polar orthorhombic (Pca21) ZrO₂ with Lu on 12.5% of the cation sites and Ta on 12.5% of the cation sites, stress-free, one quasi-random Zr24Lu4Ta4O64 cell by PBEsol (remark: not checked against measurements) => unit-cell dimension a 5.255 Å, lattice parameter b 5.049 Å, lattice constant c 5.075 Å
an isolated pair of neutral He and Cd atoms, lowest electronic state found by scalar-relativistic r2SCAN => energy gap between the two lowest electronic configurations found at 0.3 Å 0.11 eV, energy gap between the two lowest electronic configurations found at 0.35 Å 0.04 eV, energy gap between the two lowest electronic configurations found at 0.4 Å 0.07 eV, energy gap between the two lowest electronic configurations found at 0.45 Å 0.06 eV, energy gap between the two lowest electronic configurations found at 0.5 Å 0.04 eV, energy gap between the two lowest electronic configurations found at 0.6 Å 0.06 eV
reaction AlCpI* → Al(Cp)* + I* on Al-terminated Al3Ta(110) by RPBE//rev-vdW-DF2 (remark: this method puts whole depositions too far uphill) => ΔE_rxn (species adsorbed separately) 0.14 eV
free pair of neutral niobium and cadmium atoms, lowest electronic state found, classical scattering by the repulsive part of the potential, by centre-of-mass energy by scalar-relativistic PBE0 (remark: not checked against measurements) => MTCS at 100 eV 5.07 Å², MTCS at 300 eV 3.19 Å², MTCS at 1000 eV 1.82 Å², MTCS at 3000 eV 0.982 Å²
the reaction C2H6* → C2H5* + H* on Al-terminated θ-CuAl2(001) by harmonic transition-state theory on optB88-vdW//rev-vdW-DF2 (remark: the same calculation in rev-vdW-DF2 missed its lab check on barriers) => log₁₀ of the forward rate constant kf (s⁻¹) at 200 °C -2.4, log₁₀ of the forward rate constant kf (s⁻¹) at 300 °C -0.1, log₁₀ of the forward rate constant kf (s⁻¹) at 400 °C 1.6, lg(k_rev/s⁻¹) at 300 °C, site-normalised, unit coverages 1.9, reactive sticking coefficient at 300 °C (log10) -11.7
HfSiO₄ (I4₁/amd), B–H defect pair (B(Si)–Hᵢ), charge 0, C1 symmetry, local vibrational mode: the 2nd highest of 4 by r2SCAN (remark: its lab check passed, but had no case like this) => wave number within the harmonic approximation 1221 1/cm, harmonic local-mode frequency with boron-10 substituted for the defect's boron-11 atom 1262 1/cm
Al (Fm3̄m), unsupported Ø 0.87 nm nanowire with [100] axial orientation, made, 15 atoms per repeat, 300 K, current along the wire, by projection on atomic spheres by r2SCAN => fraction of the ballistic conductance carried by undercoordinated atoms 85.0 %
gas-phase dissociative electron attachment e⁻ + Rh(EtCp)2 → Rh(EtCp) + EtCp⁻ by r2SCAN-D4//ωB97X-D3(BJ) (remark: not checked against measurements) => 0 K thermochemical limit for the reaction 2.30 eV
Si₂N₂O (Cmc2₁), Si vacancy, charge -4, atom: Si with 3 N at 1.59 to 1.77 Å and 1 O at 1.66 Å, 2.9 Å from the defect by PBEsol ΔSCF on r2SCAN geometries (remark: such values missed their lab check; the frozen core may make Si's shifts 10 to 20% too large) => Si 2p binding energy shift with respect to the pristine bulk -3.58 eV
the reaction MoO2(NH3)Cl2* → MoO2(NH3)Cl* + Cl* on Mo/N-terminated β-Mo2N(001) by harmonic transition-state theory on optB88-vdW//rev-vdW-DF2 (remark: the same calculation in rev-vdW-DF2 missed its lab check on barriers) => log₁₀ of the forward rate constant kf (s⁻¹) at 200 °C 9.5, log₁₀ of the forward rate constant kf (s⁻¹) at 300 °C 10.1, log₁₀ of the forward rate constant kf (s⁻¹) at 400 °C 10.6, lg(k_rev/s⁻¹) at 300 °C, site-normalised, unit coverages 11.4
tetragonal (P42/nmc) Hf0.5Zr0.5O2 with Ba on 6.25% of the cation sites and compensating vacancies on 3.12% of the O sites, clamped to the polar phase's (001) plane at +2% biaxial strain, in its own lowest orientation, one quasi-random Hf15Zr15Ba2O62 cell by PBEsol (remark: not checked against measurements; the tetragonal cell is distorted, and is tetragonal only on average) => shortest lattice parameter of the pseudocubic cell 5.057 Å, intermediate axis length of the pseudocubic unit cell 5.134 Å, longest edge of the pseudocubic cell 5.392 Å
Ge:C (Fd-3m, 3.12 at.% substitutional, N_C = 1.4×10²¹ cm⁻³), periodic array of neutral dopants, at the undoped r2SCAN lattice, no spin-orbit coupling, conduction band edge taken at L by LAK on r2SCAN geometries (remark: not checked against measurements) => energy shift of the top of the valence band on doping, with the cores of the host atoms lined up -0.038 eV, VBM spectral weight 93 %, C character at the top of the valence band 2.4 %, host-core-aligned shift of the conduction band minimum (CBM) with doping -0.170 eV, conduction-band-edge spectral weight after doping 89 %, atom-projected weight of C at the conduction band edge EC 2.5 %
second transition state in the aqueous cleavage of the Si-N bond of Si(NH2)(OH)2-NHSiH3 (a cluster model of silicon nitride) by water, 3 further explicit waters, in pure water, associative path; at this point: H transfer by ωB97M-V/SMD//B3LYP-D4 => Si-N Wiberg bond order (bond to the leaving group) 0.52, q_IAO(central Si) 1.82 e, net atomic charge of the leaving N from IAO population analysis -1.04 e
Si(100) (2×1) reconstructed surface with every dimer atom capped by one H, reaction Si-H* + TiI4 → Si-TiI3* + HI, 1.18 nm² cell by optB88-vdW//r2SCAN+rVV10 (remark: not checked against measurements) => reaction energy from the separated reactants to the adsorbed products 0.59 eV, reaction energy from the separated reactants to the separated products 0.93 eV, E_des of the gaseous product 0.34 eV
O-deficient site (V_O) with 2 H added, close to the a-Al₂O₃/a-InGaZn₄O₇ interface, 1.0 Å into the amorphous InGaZn4O7 from interface 1 by HSE06 (remark: one site in one model; not checked against measurements) => binding energy of 2 H relative to free atoms (positive = bound), in charge state +1 before and after 3.35 eV, binding energy of 2 H relative to free atoms (positive = bound), in charge state 0 before and after 4.17 eV
clean Cu(111), reaction SiH2(NEt2)2 → C8H21N2Si* + H* (by C-H scission; SiH2(NEt2)2 = bis(diethylamino)silane), 1.48 nm² cell by rev-vdW-DF2//r2SCAN+rVV10 (remark: r2SCAN+rVV10 missed its lab check on barriers) => barrier height measured from the adsorbed state 0.98 eV, ΔE‡ relative to the separated reactants -0.21 eV
O vacancy in an m-ZrO₂(010) stack contacted on both sides by TiN(001) electrodes, 2.0 Å from the electrode's outer plane at interface 1, at a site bonded to 1 Ti + 2 Zr, 9.2×10¹³ per cm² by PBEsol (remark: one site in one model; not checked against measurements) => E_form (EF = electrode Fermi level, μ referenced to molecular O₂) 5.85 eV, E_scav(O), this site → pre-existing V_N in the electrode (negative = exothermic) 1.60 eV, O transfer energy from this site to the nearer interface (negative = favourable) 0.80 eV
the reaction MoBr* → Mo* + Br* on Si-terminated tetragonal MoSi2(112) precovered with 7.3 Si per nm², 1.24 nm² cell by RPBE//rev-vdW-DF2 (remark: this method puts whole depositions too far uphill; the surface itself rearranges; the layer rearranges into a lower form than its reference; the search may have missed a lower arrangement of the layer) => ΔE_rxn (species adsorbed separately) 0.04 eV
splitting of SiCl₂SiCl₃* into SiCl₃* and SiCl₂* on the TaSi₂(101̄2) surface with silicon as the outermost layer by optB88-vdW//rev-vdW-DF2 (remark: the same calculation in rev-vdW-DF2 missed its lab check) => forward activation barrier from the adsorbed reactant 0.61 eV
substitutional B–Sc pair on Al sites at the 180° (213̄0) domain wall of wurtzite AlN, an IDB* with a kink every 2½ cells, whose step moves those kinks, charge 0, defect at (0.333, 0.667, 0) and (-0.333, 0.333, -0.5) of the non-polar parent's cell, one defect per 82 Å² of wall by LDA on r2SCAN+rVV10 geometries (remark: not checked against measurements) => overall energy barrier for the domain wall to pass the defect, easier direction 1.130 eV, overall energy barrier for the domain wall to pass the defect, harder direction 1.257 eV, domain-wall motion barrier without the defect, for the same wall area 0.976 eV
amorphous In-Ga oxide (In:Ga = 1:1), In atom (bonded to 6 O; 3.86 Å from the defect) at interstitial H (charge -1; as H on metal; nearest metals Ga at 1.6 Å, Ga at 2.5 Å, Ga at 2.5 Å, In at 2.9 Å and Ga at 3.2 Å) by r2SCAN (remark: such values missed their lab check, which had only other elements; a learned potential made the glass; usually not the lowest form at this charge) => ¹¹⁵In quadrupolar coupling constant C_Q -177 MHz, electric-field-gradient (EFG) asymmetry η 0.57
In-substituted 4H-SiC (P63mc, 6.25% of C atoms replaced, dopant density 3.0×10²¹ cm⁻³), periodic array of neutral dopants, site beside 4 Si (hexagonal), at the undoped r2SCAN lattice, site symmetry 3m, no spin-orbit coupling by r2SCAN (remark: not checked against measurements; another form is close in energy, and other methods may prefer it) => doping shift ΔEv of the lowest-energy component of the split VB edge -0.303 eV, spectral weight (SW) of the lowest of the levels split from the top of the valence band 71 %, doping-induced shift of the second-lowest sublevel of the split valence band edge 3.621 eV, spectral weight w of the second-lowest-lying state split from the VB edge 11 %
aqueous cleavage of the Sn-O bond of Sn(OH)3-OSi(OH)3 (a cluster model of a silicate of Sn) by acid hydrolysis with H3O⁺, 3 further explicit waters, etchant at 1 mol/L, hydrolysis by ωB97M-V/C-PCM//B3LYP-D4 (remark: this method missed its lab check; the metal has fewer neighbors than in many solids, so may react far more easily than its film; the metal may hold too few waters; ωB97M-V's barriers on metals are below measured ones; forms with a further bridge, which can be much lower, were left out) => free energy of activation ΔG_act (25 °C, max. rise from reactants or any prior minimum) 57.7 kJ/mol, log10 of the pseudo-first-order Eyring rate constant per bond in s⁻¹ at 25 °C and 1 mol/L etchant 2.7
a-GaZnO (Ga:Zn = 1:5), O atom (bonded to 1 Ga and 2 Zn; 2.85 Å from the defect) at interstitial H (charge +1; as a hydroxyl; nearest metals Zn at 2.4 Å, Zn at 2.5 Å, Zn at 2.5 Å, Zn at 2.6 Å and Zn at 2.6 Å) by HSE06 on r2SCAN geometries (remark: such values missed their lab check; a learned potential made the glass) => ¹⁷O quadrupole coupling constant (C_Q) 4.75 MHz
gaseous HfCp2(OMe)⁻, singlet, anion of: bis(cyclopentadienyl)(methoxo)hafnium by r2SCAN-D4//ωB97X-D3(BJ) (remark: more diffuse functions might bind the anion more; the ion is at best metastable) => singlet–triplet splitting ΔEST (triplet minus singlet, no ZPE) 0.31 eV
initially bare InP(110), after adsorbing 1.4 H per nm², reaction 1/2 H2(g) → H(surface), 1.47 nm² cell by rev-vdW-DF2//r2SCAN+rVV10 (remark: r2SCAN+rVV10 missed its lab check on metals) => integral reaction energy at this coverage, averaged from zero coverage -0.22 eV
PH₃_ad → PH₂_ad + H_ad on RhSi(011) (MnP-type, Si-terminated, axes b < a < c) by harmonic transition-state theory on rev-vdW-DF2 (remark: this method missed its lab check on barriers; the barrier may be too low, as DFT didn't follow the whole path) => log₁₀ of the forward rate constant kf (s⁻¹) at 200 °C 9.2, log₁₀ of the forward rate constant kf (s⁻¹) at 300 °C 9.8, log₁₀ of the forward rate constant kf (s⁻¹) at 400 °C 10.2, lg(k_rev/s⁻¹) at 300 °C, site-normalised, unit coverages 7.1, reactive sticking coefficient at 300 °C (log10) 0.0
wurtzite CdSe (P6₃mc), C-on-Se substitution, with the pure elements as reservoirs by r2SCAN+rVV10 with HSE06 band edges (remark: not checked against measurements) => defect formation energy at mid-gap 6.37 eV, most stable charge state with the Fermi level at midgap -1 e
clean W(110), reaction Mo(MeCp)(CO)2(NO) → O* + C8H7MoNO2* (Mo(MeCp)(CO)2(NO) = dicarbonyl(methylcyclopentadienyl)(nitrosyl)molybdenum) at a full inhibitor layer of bis(dimethylamino)dimethylsilane (bound by SiMe2(NMe2)2 → SiC4H12N* + C2H6N*; 1.3 per nm²), 1.48 nm² cell by r2SCAN+rVV10 (remark: not checked against measurements; an unconfirmed saddle; the inhibitors move aside, over an unknown barrier) => ΔE‡ relative to the separated reactants -0.74 eV
hydrogenated amorphous silicon carbonitride (a-SiCN:H, 21 at.% H, Si₄₆N₃₂C₂₆H₂₈ cell), reaction Si-C + H2O → Si-OH + H-C of one molecule with one Si-C bond, at one 1.92 Å bond picked as typical, with the attacked Si bonded to 1 H, 1 N and 2 C, and the leaving C to 4 Si at angles of 97°, 111° and 119° to the bond by transition-state theory on r2SCAN+rVV10 (remark: not checked against measurements; the glass is a bond-switching model; this glass's gap and easiest reactions may be those of defects; no tunnelling or back reaction) => log10 of the first-order rate constant in s⁻¹ at 400 °C for a molecule adjacent to the bond 1.4, log10 per-bond rate (s⁻¹, equilibrated with 1 bar of gas, 400 °C) -3.0, log10 of the first-order rate constant in s⁻¹ at 900 °C for a molecule adjacent to the bond 6.4, log10 per-bond rate (s⁻¹, equilibrated with 1 bar of gas, 900 °C) 0.5
C at the 22° (10 9̄ 1̄ 7)/(5 1̄1 6 7) asymmetric GB in hcp Ru, lowest arrangement found, 6.75 solute atoms per nm² by PBEsol + Landauer transport (remark: the same calculation in r2SCAN missed its lab check on pure metals' clean boundaries) => excess specific resistance relative to the clean boundary 0.092 fΩ m², area-normalized resistance 0.759 fΩ m², average probability that an electron coming from the (10 9̄ 1̄ 7) grain is reflected 54.0 %, average probability that an electron coming from the (5 1̄1 6 7) grain is reflected 55.1 %, Landauer conductance per unit area 0.7183 ×10¹⁵ S/m²
C vacancy near the interface of SiO2 on 4H-SiC(11-20), 2.2 Å into the 4H-SiC from interface 2, at a site bonded to 4 Si by HSE06 (remark: one site in one model; the defect moves or rebonds away from this site) => M_tot (spin) for charge state +2 0.00 μ_B, shortest Si–Si internuclear distance across the vacancy with defect charge q = +2 3.12 Å